Simulation summary

LiSScSe in P3m1, no. 156
functional: DD-RSH-CAM
calculated direct gap Eg,dir: 3.928 eV

Al2Ga4InN7 in R3m, no. 160
functional: HSE06
calculated direct gap Eg,dir: 2.994 eV

PbSi4C5 in I-4
functional: HLE17
calculated direct gap Eg,dir: 3.017 eV

ordered Mg0.375Zn0.625O in P3m1, no. 156
functional: GW (G0W0 from HSE06)
calculated direct gap Eg,dir: 3.832 eV

CuInSe4Si in I-4, no. 82
functional: HSE06
calculated direct gap Eg,dir: 2.149 eV

tetragonal LaVO4 in I41/amd
functional: DD-r²SCANH
calculated direct gap Eg,dir: 5.710 eV

CSn in P3m1, no. 156, +2.4% (0001) biaxial strain, out-of-plane dimension fixed
functional: r²SCAN+D3(BJ)-ATM
calculated direct gap Eg,dir: 0.708 eV

CdF6Sn in Fm-3m, no. 225, in the unit cell of CaSnF6
functional: r²SCAN0
calculated direct gap Eg,dir: 7.245 eV

As2BaNa4 in R-3m, no. 166
functional: HSE06
calculated direct gap Eg,dir: 1.211 eV

CaPZn in C2/m, no. 12, +3% strain along [010], no Poisson relaxation
functional: MS-PBEl
calculated direct gap Eg,dir: 1.004 eV

GeSi2 in Imma, no. 74
functional: revTPSS
calculated direct gap Eg,dir: 0.882 eV

AsF6Li in R-3, no. 148
functional: HSE06@PBE
calculated direct gap Eg,dir: 7.541 eV

half-Heusler LiCaP in F-43m
functional: DD-r²SCANH
calculated direct gap Eg,dir: 3.330 eV

chalcopyrite AgAlS2
functional: vdW-DF-C09
calculated direct gap Eg,dir: 2.067 eV
experimental value: band gap = 3.13 eV (chalcopyrite)

MgCdSi2P4 in I-4, -1.2% biaxial strain in the (001) plane
functional: r2SCAN
calculated direct gap Eg,dir: 1.844 eV

AlSe3Y in P3m1, no. 156
functional: r²SCAN+D3(BJ)
calculated direct gap Eg,dir: 1.455 eV

Ca2Zn3Se5 in R3m
functional: DD-r²SCANH+SOC
calculated direct gap Eg,dir: 2.823 eV

Al3As2B3P4 in P3m1, no. 156
functional: HSE06
calculated direct gap Eg,dir: 1.523 eV

3R-MoSe2 in R3m, no. 160, uniaxial [1-100] strain of +1.5%
functional: HSE06+D3
calculated direct gap Eg,dir: 1.920 eV
strain-induced change in total energy: 2.400 meV atom⁻¹
uniaxial stress σ (positive in tension): 2.618 GPa
experimental value: unstrained MoSe2 (P63/mmc): smallest direct gap = 1.57 eV (300 K, A exciton transition energy, exciton binding not added)

Al2CuSbSe2 in I-4m2, no. 119
functional: M05-2X
calculated direct gap Eg,dir: 3.472 eV

NaCuGaBO4 in I-4, on the lattice of CuAgGaBO4
functional: HSE06
calculated direct gap Eg,dir: 2.647 eV

SSeZr in P21/m, no. 11, (100)-plane biaxial strain: -0.75%
functional: r²SCAN+D3(BJ)
calculated direct gap Eg,dir: 1.052 eV

CdMgSSe in P-4m2, no. 115
functional: GW (G0W0 from r²SCAN)
calculated direct gap Eg,dir: 3.116 eV

AlGa2In2P5 in Imm2, no. 44
functional: HSE06
calculated direct gap Eg,dir: 2.030 eV

ordered AlP0.2Sb0.8 in I-4, no. 82, (001)-plane biaxial strain: -2.4%
functional: DD-PBE0
calculated direct gap Eg,dir: 1.744 eV

In3AlP2As2 in Cmm2
functional: evGW0@r²SCAN
calculated direct gap Eg,dir: 1.411 eV

NaAuF6 in R-3m, at 1.5 GPa
functional: SCAN
calculated direct gap Eg,dir: 2.991 eV

GeHfO4 in Cmmm, no. 65
functional: vdW-DF
calculated direct gap Eg,dir: 1.248 eV

InPS3Se in P1, no. 1, uniaxial [001] strain of -1.5%
functional: HSE06
calculated direct gap Eg,dir: 3.313 eV

ordered MgS0.5Se0.5 in P-4m2, no. 115, +2.4% strain along [001], no Poisson relaxation
functional: DD-PBE0
calculated direct gap Eg,dir: 4.233 eV

CdCl6CsSc in P312, no. 149
functional: GW (G0W0 from r²SCAN)
calculated direct gap Eg,dir: 6.997 eV

Be2S3SeZn2 in Pm, no. 6
functional: HSE06
calculated direct gap Eg,dir: 3.743 eV